Simulation summary

Crystal & Space group & Case & Method & Remark & Result \\
\hline
free-standing rutile (P42/mnm) TiO₂(001) slab with 5 cation layers & - & pristine surface & r2SCAN+rVV10 & not checked against measurements & cation-plane spacing d(1–2), numbered from the outermost plane, mean of top and bottom 1.087 Å; cation-plane spacing d(2–3), numbered from the outermost plane, mean of top and bottom 1.664 Å \\
amorphous Ga-Zn mixed oxide with a molar Ga-to-Zn ratio of 1:2 & - & Ga atom (bonded to 4 O; 3.35 Å from the defect) at interstitial H (charge +1; as a hydroxyl; nearest metals Zn at 2.5 Å, Zn at 2.5 Å, Zn at 2.7 Å, Zn at 2.9 Å and Zn at 3.2 Å) & r²SCAN & not checked against measurements; a learned potential made the glass; includes a lasting rearrangement of the glass; without the cell's charged background, about 0.2 eV higher per unit of positive charge; with the core hole its sign may differ & ΔEB(Ga 1s, initial state) with respect to the pristine-film Ga average -0.42 eV; ΔEB(Ga 1s, initial state) with respect to the same site in the defect-free cell -0.18 eV \\
La-doped polar orthorhombic ZrO₂ (Pca2₁) with La on 6.25% of cation sites and charge-compensating vacancies on 1.56% of O sites & - & film orientation (111), 0% biaxial strain, Zr₃₀La₂O₆₃ simulation cell, one quasi-random structure & r²SCAN & not checked against measurements & a-axis lattice constant 5.313 Å; unit-cell parameter b 5.100 Å; lattice constant c 5.149 Å \\
BH adsorbed on Ru(0001) & - & - & RPBE//rev-vdW-DF2 & the same calculation in rev-vdW-DF2 missed its lab check & reaction energy of formation from gaseous BH₃ and gaseous H₂ -1.38 eV \\
gas-phase bond fission of InH₃(NH₃) yielding InH₂(NH₃) + H & - & - & B2GP-PLYP-D3(BJ)//ωB97X-D3(BJ) & not checked against measurements & energy required to break the bond at T = 0 K 3.09 eV \\
OH-terminated amorphous SiO₂ (4.1 OH nm⁻²) & - & reaction O-H* + Ru(PhEt)(Et-chd) → O-Ru(PhEt)(Et-chd·H)* (Ru(PhEt)(Et-chd) = (1-ethyl-1,4-cyclohexadiene)(ethylbenzene)ruthenium) at a full inhibitor layer of trimethoxy(propyl)silane (bound by Si(nPr)(OMe)3 + H* → SiC5H13O2* + CH4O; 2.8 per nm²), less one molecule per cell,, A = 1.45 nm² per cell & rev-vdW-DF2//r2SCAN+rVV10 & not checked against measurements; one patch of a glass that a learned potential made; the slab has a lower form & E(adsorbed products) − E(separated reactants) 0.23 eV \\
amorphous In-Ga-Zn oxide (In:Ga:Zn = 2:2:1) & - & O atom (bonded to 2 In and 1 Zn at 1.97 to 2.15 Å), defect-free, quenched sample 5 & HSE06 on r2SCAN geometries & such values missed their lab check; a learned potential made the glass & ¹⁷O C_Q 5.92 MHz \\
4H-SiC & - & W interstitial, 4H polytype, charge +3, spin 1/2, about Cs symmetry, nucleus: Si with 4 C at 1.77 to 2.04 Å and 1 W at 2.33 Å, 2.33 Å from the atom with the most spin, mean of 2 alike & r2SCAN on HSE06 geometries & - & spin density integrated over the atom's Voronoi cell 0.032 electrons \\
reaction 3 MoOCl4(g) + SiCl4(g) + 11 H2(g) → Mo3Si(s) + 16 HCl(g) + 3 H2O(g) & - & - & ωB97M-V with measured sublimation enthalpies and rev-vdW-DF2's formation energy of the solid & this method missed its lab check & reaction enthalpy at 298 K -2.03 eV \\
clean (110) facet of W & - & reaction Hf(NMe2)4 → C8H23HfN4* + H* (by C-H scission; Hf(NMe2)4 = tetrakis(dimethylamido)hafnium) at a full inhibitor layer of C6H6 (bound by C6H6 → C6H5* + ½ H2; 2.7 per nm²), A = 1.48 nm² per cell & r2SCAN+rVV10 & not checked against measurements; a product has no bond to the surface, and might desorb & E(adsorbed products) − E(separated reactants) 0.13 eV \\
the gas-phase reaction AlH2(OtBu) → AlH2(OH) + Me2C=CH2 & - & - & CCSD(T)//PBE0-D3(BJ) & not checked against measurements & ΔH‡_298K for a single step 256.2 kJ mol⁻¹ \\
hexagonal PtYAs & P6₃/mmc & structure optimized with r2SCAN & r2SCAN + Boltzmann transport with a constant mean free path & not checked against measurements & transverse orbital magnetoresistance ratio averaged over three axes for field times mean free path of 100 T nm 0.71 %; transverse orbital magnetoresistance ratio averaged over three axes for field times mean free path of 1000 T nm 24 %; orbital Δρ∥/ρ0 averaged over three axes at Bℓ = 100 T·nm 0.22 %; orbital Δρ∥/ρ0 averaged over three axes at Bℓ = 1000 T·nm 6.0 % \\
perovskite phase of SrZrO₃ & - & (001) film, +3% biaxial epitaxial strain, Pnma, apc ≤ bpc & PBEsol on r2SCAN+rVV10 geometries & not checked against measurements & average a-axis dynamical effective charge of oxygen -2.79 e; average Born dynamical charge of O along b -2.79 e; site-averaged BEC of O along c -2.85 e \\
gas-phase oxidative addition CuCp + Si2H6 → Cu(SiH3)2Cp & - & - & ωB97M-V//ωB97X-D3(BJ) & this method missed its lab check on transition metals' reaction enthalpies; the bond is only partly broken in the product & reaction enthalpy ΔHr (298 K) -108.1 kJ mol⁻¹; Gibbs free energy change for the reaction at 100 °C and 1 bar -56.2 kJ mol⁻¹; Gibbs free energy change for the reaction at 200 °C and 1 bar -41.4 kJ mol⁻¹; Gibbs free energy change for the reaction at 300 °C and 1 bar -26.6 kJ mol⁻¹; Gibbs free energy change for the reaction at 400 °C and 1 bar -11.8 kJ mol⁻¹ \\
beta-Ga2O3 & C2/m & F on O's site next to a vacancy of Ga, in its lowest form at each charge & HSE06 & the supercell may bias an open shell's anisotropy; not checked against measurements & linear strain dependence of the formation energy under in-plane biaxial tension on (001), defect charge -1, Fermi level pinned at the valence band edge 160 meV/%; strain sensitivity of the charged-state formation energy at the VBM, q = -1, uniaxial tensile stress along [100], signed per unit tensile strain 0 meV/% \\
zinc-blende SiGe & - & C interstitial, an ordered alloy, charge 0, C2v symmetry, local vibrational mode: the 2nd highest of 3, mainly a stretch of Ge-C & PBEsol at r2SCAN's lattice & - & harmonic vibrational frequency (64-site supercell, single k-point) 735 cm⁻¹ \\